Simulation summary

Randomly placed interstitial O atoms in Ni2Si (space group Pnma) (12.0 per 100 lattice sites, atoms at rest, averaged over directions) was studied in PBEsol + Kubo-Greenwood (remark: not checked against measurements; a cell changed shape, which a film might not allow; not fully relaxed), where its residual (zero-temperature) resistivity equals 189 μΩ-cm and its ρ$_{res}$/c (c = defect concentration) equals 16 μΩ cm per % of sites. The reaction O-WF5* + AlHMe2 → O-WHF4* + AlMe2F (ligand swap with a co-reactant; following O-H* + WF6 → O-WF5* + HF; the grafted W is bonded to one O of the surface) on α-cristobalite SiO$_{2}$(101) with 4.9 Q3 silanols (single Si-OH) per nm² (1.63 nm² cell) was studied in r2SCAN+rVV10, where its Bader charge on the reacting W atom in the transition state equals 3.41 e, its Bader charge on the reacting F atom in the transition state equals -0.63 e, its Bader charge on the reacting Al atom in the transition state equals 2.39 e and its Bader charge on the reacting H atom in the transition state equals -0.69 e. Within r2SCAN with HSE06 band edges, the point defect Gd$_\text{Si}$ in 4H-carborundum (space group P6$_{3}$mc) (on the 2a site with 4 C neighbours at a mean 1.88 Å, in the growth that favours it most, with chemical potentials relative to the elements of -1.19 eV for Gd and -0.59 eV for Si) (remark: not converged with the cell's size; the guest's 4f shell is frozen; not checked against measurements) is found to have a formation energy E$_{f}$ of the defect with charge +1 for a Fermi level at the top of the valence band of 4.57 eV, a formation energy E$_{f}$ of the defect with charge 0 for a Fermi level at the top of the valence band of 5.08 eV, a formation energy E$_{f}$ of the defect with charge -1 for a Fermi level at the top of the valence band of 6.09 eV and a defect formation enthalpy with the Fermi energy at midgap of 4.52 eV. Within HSE06, the point defect Cu$_\text{i}$ in gallium monophosphide (GaP) is found to have a nearest-neighbour distance d$_{NN}$ of Cu (neighbour: P), charge +1 of 2.37 Å and a nearest-neighbour distance d$_{NN}$ of Cu (neighbour: P), charge 0 of 2.38 Å. Within HSE06, the point defect Fe$_\text{Si}$ in β-trisilicon tetranitride (charge -1, spin 5/2, about Cs symmetry, nucleus: Si with 4 N at 1.68 to 1.74 Å, 3.07 Å from the atom with the most spin) (remark: the isotropic part lacks core polarization) is found to have an isotropic hyperfine constant a(²⁹Si) of -1.17 MHz and a silicon-29 dipolar hyperfine coupling constant (A∥ − A$_{iso}$)/2 of -0.50 MHz. Within PBEsol on HSE06 geometries, Fe on Si's site in Si2N2O (space group Cmc21) (charge +1, spin 3/2, about C1 symmetry, nucleus: Si with 1 O at 1.61 Å and 3 N at 1.71 to 1.76 Å, 2.99 Å from the atom with the most spin) (remark: the ground state is unsure; the isotropic part lacks core polarization) is found to have an isotropic hyperfine constant a(²⁹Si) of -4.54 MHz and a silicon-29 dipolar hyperfine coupling constant (A∥ − A$_{iso}$)/2 of -0.87 MHz. the reaction Ti(CH3CH(CH3)OH)(CH3CH(CH3)O)3(NH2)* → Ti(CH3CH(CH3)O)3(NH2)* + CH3CH(CH3)OH* on N/Ti-terminated TiN(100) was studied in harmonic transition-state theory on optB88-vdW//rev-vdW-DF2 (remark: the same calculation in rev-vdW-DF2 missed its lab check on barriers), where its log10 of the forward rate constant in s⁻¹ at 200 °C equals 6.9, its log10 of the forward rate constant in s⁻¹ at 300 °C equals 8.1, its log10 of the forward rate constant in s⁻¹ at 400 °C equals 9.0 and its log10 of the reverse rate coefficient in s⁻¹ per surface site at 300 °C, for unit coverages of the reacting species equals 4.8. Within ωB97M-V/SMD//B3LYP-D4, the aqueous cleavage of the Zn-O bond of Zn(OH)(H2O)2-OSn(OH)3 (a cluster model of an oxide of In, Ga, Zn or Sn, such as IGZO or ITO) by F⁻ (3 further explicit waters, etchant at 1 mol/L, a path on which the metal first binds the new group) (remark: this method missed its lab check; the metal has fewer neighbors than in many solids, so may react far more easily than its film; the metal may hold too few waters; ωB97M-V's barriers on metals are below measured ones; forms with a further bridge, which can be much lower, were left out) is found to have a gas-phase electronic contribution to the activation free energy at 25 °C of 40.8 kJ mol⁻¹, a continuum solvation contribution to ΔG‡ at 25 °C of -4.6 kJ mol⁻¹, a ΔZPE‡ at 25 °C of -0.4 kJ mol⁻¹, a thermal correction to ΔH‡ at 25 °C (ZPE not included) of -3.2 kJ mol⁻¹ and a −TΔS contribution to ΔG‡ at 25 °C of 5.9 kJ mol⁻¹. monolayer MoSe$_{2}$ on monolayer WSe$_{2}$ in the antiparallel AbA BaB configuration (sites lettered from the bottom, anions in capitals, strained to a common lattice) was studied in optB86b-vdW (remark: not checked against measurements; sensitive to the choice of valence shells), where its spacing of the atomic planes bounding the van der Waals gap equals 3.180 Å. Within r2SCAN + Boltzmann transport with a constant mean free path, P$_{3}$Pd$_{7}$ (space group R$\bar{3}$) (r2SCAN structure) (remark: not checked against measurements) is found to have a three-axis average of the transverse orbital MR at a field-mean free path product of 100 T nm of 3.3 %, a three-axis average of the transverse orbital MR at a field-mean free path product of 1000 T nm of 71 %, an orbital Δρ$_{∥}$/ρ$_{0}$ averaged over three axes at Bℓ = 100 T·nm of 2.0 % and an orbital Δρ$_{∥}$/ρ$_{0}$ averaged over three axes at Bℓ = 1000 T·nm of 33 %. Within LC-ωPBE-D3(BJ)/SMD//B3LYP-D4, the aqueous cleavage of the Si-N bond of Si(CH3)(NH2)2-NHSiH3 (a cluster model of SiCN) by water (helped by H3PO4) (3 further explicit waters, etchant at 1 mol/L, an alternative to the lowest path found, associative path) (remark: this method missed its lab check; ωB97M-V's Si-N barriers are far below those from measured etch rates) is found to have a maximum Gibbs energy rise from the reactants or any minimum to a later transition state at 25 °C of 45.6 kJ mol⁻¹. an isolated neutral Be–Mo atom pair (lowest electronic state found, relative to the separate atoms) was studied in scalar-relativistic LDA (remark: not checked against measurements), where its interatomic potential at 1.4 Å equals 4.756 eV, its interatomic potential at 1.5 Å equals 2.896 eV, its interatomic potential at 1.6 Å equals 1.585 eV, its interatomic potential at 1.8 Å equals -0.115 eV, its interatomic potential at 2 Å equals -0.831 eV and its interatomic potential at 2.2 Å equals -1.306 eV. The point defect Ta$_\text{i}$ in Al$_{7}$GaN$_{8}$ (space group Cm) (an ordered alloy) was studied in r2SCAN (remark: the spin is unsure; a lower state may be missing; the guest may have taken a host atom's site), where its number of unpaired electrons per defect of charge +4 equals 1 and its on-site magnetic moment of Ta in the +4 charge state, integrated over the PAW sphere equals 0.38 μB. A Ga atom (bonded to 4 O; 3.53 Å from the defect) at an O vacancy holding one H (charge +1; as H on metal; the missing O was bonded to 2 In and 2 Zn; nearest metals In at 2.2 Å, Zn at 2.3 Å, Zn at 3.2 Å, In at 3.3 Å and Ga at 3.5 Å) in a-InGaZnO$_{4}$ (low density, 5.24 g/cc) was studied in r2SCAN (remark: not checked against measurements; a learned potential made the glass; includes a lasting rearrangement of the glass; without the cell's charged background, about 0.2 eV higher per unit of positive charge; with the core hole its sign may differ), where its initial-state Ga 1s core-level binding energy shift relative to the Ga average in the defect-free film equals 0.01 eV and its defect-induced initial-state shift in the Ga 1s binding energy of the same atom equals 0.04 eV. O interstitial in an amorphous In-Ga mixed oxide (In:Ga = 1:2 by moles of metal) (at a site where it rests at charge 0 as a peroxide ion, with O bonded to Ga at 1.95 Å, In at 2.25 Å, and O bonded to Ga at 1.97 Å, In at 2.30 Å, Fermi level at the conduction band minimum, against ½O2) was studied in DD-PBE0 (remark: a learned potential made the glass; not checked against measurements, and a related check on crystals missed; a single hole may be bound too weakly; one site in one model; includes a lasting rearrangement of the glass; a lower form of another sort isn't counted), where its defect formation energy E^f[X^q] for q = -1 equals -0.18 eV. gaseous ZnMe(OH)⁺ (doublet, cation of: hydroxo(methyl)zinc) was studied in ωB97X-D3(BJ), where its q$_{Hirshfeld}$(Zn) equals 0.81 e, its methyl ligand Hirshfeld charge q(Me) equals 0.35 e, its Hirshfeld charge on the hydroxyl group equals -0.16 e, its unpaired spin population on zinc from Hirshfeld analysis equals 0.17, its sum of Hirshfeld atomic spin populations over the methyl ligand equals 0.70 and its Hirshfeld spin population of the OH ligand equals 0.13. H$_\text{i}$-N$_\text{O}$ in anatase titanium(IV) oxide (charge 0, Cs symmetry, local vibrational mode: the highest of 2, mainly a stretch of N-H) was studied in HSE06 at r2SCAN's lattice, where its harmonic wavenumber equals 3409 1/cm. the reaction [Ga(H$_{2}$O)$_{6}$]³⁺ + C$_{3}$H$_{5}$O$_{3}$⁻ ⇌ [Ga(C$_{3}$H$_{5}$O$_{3}$)(H$_{2}$O)$_{4}$]²⁺ + 2 H$_{2}$O in aqueous solution (ligand, in any protonation state: L-lactate) was studied in LC-ωPBE-D3(BJ)/SMD//B3LYP-D4 with no outer waters (remark: the same calculation in ωB97M-V/SMD missed its lab check; the method's mean absolute error on like measurements is 8.8 log units), where its log10 of the complex formation constant at 25 °C equals 13.5. An F atom (bonded to Si of the surface; one of 2 alike) of reacted NF3 (split into FN (on Si) and 2 × F (on Si)) on H/Si(100)-(2×1) (1 ML, one H per dimer atom) (coverage 0.85 per nm²) was studied in r2SCAN on r2SCAN+rVV10 geometries (remark: other products may be lower), where its ground-state q$_{Bader}$(F) equals -0.84 e, its net Bader charge of the core-ionized fluorine atom, core-hole charge included equals -0.03 e, its Bader electron gain ΔN of the adsorbate in response to core ionization (overestimates the transferred charge) equals 0.17 and its peak-to-peak variation of the initial-state fluorine 1s shift among like atoms equals 0.08 eV. H$_\text{i}$-V$_\text{As}$ in aluminium arsenide (AlAs) (charge -2, Cs symmetry) was studied in r2SCAN, where its smallest bond length r(H–Al) at the defect centre (64-site cell, one-point Brillouin-zone sampling) equals 1.629 Å and its net spin magnetic moment equals 0 μB. gaseous MoCl2Br3 (name: tribromodichloromolybdenum) was studied in ωB97M-V//ωB97X-D3(BJ), where its proportion of Mo 4d character in the vertically ionised molecular orbital equals 63 %, its proportion of Br 4p character in the vertically ionised molecular orbital equals 26 %, its proportion of Cl 3p character in the vertically ionised molecular orbital equals 10 % and its rms radius of the hole orbital for vertical ionization equals 1.7 Å. the gas-phase dissociation AsMe2(iPr) → AsMe2 + iPr was studied in r2SCAN-D4//ωB97X-D3(BJ) (remark: not checked against measurements), where its 0 K bond dissociation energy equals 2.26 eV. a stack of α-In2Se3-type In2S3 (fourfold side up), α-In2Se3-type In2S3 (fourfold side down) and α-In2Se3-type In2S3 (fourfold side up) (bottom to top) in AcBbA BcCaB CbAaC stacking (sites lettered from the bottom, anions in capitals) was studied in HSE06 on r2SCAN+rVV10 geometries (remark: not checked against measurements), where its VBM relative to the vacuum level above (at 0.39 of the way from Γ to K) equals -5.995 eV, its VBM weight on layer 1 from the bottom equals 0.00 %, its VBM weight on layer 2 from the bottom equals 50 %, its VBM weight on layer 3 from the bottom equals 50 %, its CBM energy at the Γ point referenced to the top-surface vacuum level equals -4.213 eV and its fraction of the CBM probability density in layer 1 from the bottom equals 41 %. The point defect F$_\text{Se}$ in 2H-tungsten(IV) selenide was studied in DD-RSH-CAM (remark: this method missed its lab check), where its highest stable defect charge state equals 1 e and its lowest stable defect charge state equals -1 e. Within rev-vdW-DF2, substitutional B at a site 4.4 Å below the Ir(111) surface (B relaxes off the site) (remark: this method missed its lab check on pure metals) is found to have a formation energy of substitutional B at the Ir site relative to BH$_{3}$(g) − 3/2 H$_{2}$(g) and Ir(s) of 0.70 eV. an isolated neutral Be–I atom pair (lowest electronic state found, relative to the separate atoms) was studied in scalar-relativistic CCSD(T) (remark: not checked against measurements), where its interatomic potential at 1.6 Å equals 2.037 eV, its interatomic potential at 1.8 Å equals -1.081 eV and its interatomic potential at 2 Å equals -2.254 eV. Within ωB97X-D3(BJ), gaseous ZnF(OH)⁻ (doublet, anion of: fluoro(hydroxo)zinc) is found to have a harmonic vibrational frequency of mode 1 of 6 (ascending order) of 127 1/cm, a harmonic vibrational frequency of mode 2 of 6 (ascending order) of 294 1/cm, a harmonic vibrational frequency of mode 3 of 6 (ascending order) of 454 1/cm, a harmonic vibrational frequency of mode 4 of 6 (ascending order) of 502 1/cm, a harmonic vibrational frequency of mode 5 of 6 (ascending order) of 730 1/cm and a harmonic vibrational frequency of mode 6 of 6 (ascending order) of 3849 1/cm. Ce-doped tetragonal HfO$_{2}$ (P42/nmc) with 6.25% of the cation sites substituted (clamped to the polar phase's (001) plane at -1% biaxial strain, in its own lowest orientation, one quasi-random Hf30Ce2O64 cell) was studied in r2SCAN (remark: not checked against measurements), where its one third of the trace of the optical dielectric tensor equals 4.89. Within HISS, a-In-Ga-Zn-O (In:Ga:Zn = 4:2:3) containing an H_i defect (Fermi level at the conduction band minimum, against ½H2) (remark: a learned potential made the glass; not checked against measurements) is found to have a formation energy spread (1σ) over sites at charge +1 of 0.18 eV and a standard deviation σ of the site-resolved formation energies at charge -1 (hydridic H only at charge -1) of 0.48 eV. The reaction Cl* + H* → HCl(g) (recombinative desorption) at the two atoms of one dimer (Si-Cl and Si-H) on otherwise clean Si$_{0.25}$Ge$_{0.75}$(001)-2×1 with its in-plane lattice constant fixed to that of Si (strain −3.0%) (2.36 nm² cell) was studied in r2SCAN+rVV10 (remark: one random arrangement of the alloy; the saddle may be that of another motion), where its zero-point correction to the activation barrier equals -0.05 eV. Within r2SCAN+rVV10//rev-vdW-DF2, chain-C6 adsorbed on Al/Ir-terminated IrAl(110) (chain-C6: a chain of bare carbon atoms) (remark: the same calculation in rev-vdW-DF2 missed its lab check) is found to have a formation energy w.r.t. CH$_{4}$(g) + H$_{2}$(g) of 12.52 eV. Within PBEsol, the band of the bend of PH bonded to Ga, In and P (the lower in wavenumber of 2 such; one mode per cell) at the reacting site before the step PH3(g) + H* → PH2* + H2(g) (at a surface P atom; with one H on each dimer) on H-covered In0.5Ga0.5P(001)-2×2 (1.3 nm² cell) (remark: not checked against measurements) is found to have an infrared intensity I$_{⊥}$ (per cell, field perpendicular to the surface plane) of 0.0 km/mol.